With r2SCAN+rVV10, we obtain for vacancy-compensated Y-doped Pca2₁ HfO2, Y on 6.25% of cation sites and vacancies on 1.56% of O sites (clamped to the polar phase's (001) plane at -3% biaxial strain, in its own lowest orientation, one quasi-random Hf30Y2O63 cell) an effective coordination number of Y of 6.3, a mean bond length of Y of 2.245 Å, an effective coordination number of Hf of 6.7, a mean bond length of Hf of 2.120 Å, an effective coordination number of O of 3.4 and a mean bond length of O of 2.123 Å.
Calculations on Y-doped tetragonal HfO2 (P42/nmc, 12.5% cation substitution, 3.12% of O sites vacant for charge compensation) with dopants sequentially filling adjacent cation planes perpendicular to the b axis of the polar phase (stress-free, Hf28Y4O62 cell) with r2SCAN+rVV10 (remark: the tetragonal cell is distorted, and is tetragonal only on average) yield an effective coordination number of Y of 7.4, a mean bond length of Y of 2.296 Å, an effective coordination number of Hf of 6.7, a mean bond length of Hf of 2.138 Å, an effective coordination number of O of 3.5 and a mean bond length of O of 2.154 Å.
Calculations on rutile TiO2 with 2 Y for Ti and 1 W for Ti in 16 formula units (lowest arrangement found, stress-free, space group P1) with r2SCAN+rVV10 (remark: not checked against measurements; the rutile cell can't hold a distortion that may lower it) yield an effective coordination number of Y of 6, a largest displacement of Y from its ideal site of 0.29 Å, a mean bond length of W of 1.909 Å, a shortest bond of W of 1.862 Å, an effective coordination number of W of 5.9 and a largest displacement of W from its ideal site of 0.08 Å.
Calculations on Y-Nb co-doped Pbcn HfO2 (6.25 cat.% Y, 6.25 cat.% Nb) (clamped to the polar phase's (001) plane at 0% biaxial strain, in its own lowest orientation, one quasi-random Hf28Y2Nb2O64 cell) with r2SCAN+rVV10 yield an effective coordination number of Y of 5.9, a mean bond length of Y of 2.236 Å, an effective coordination number of Hf of 5.8, a mean bond length of Hf of 2.090 Å, an effective coordination number of Nb of 5.5 and a mean bond length of Nb of 1.990 Å.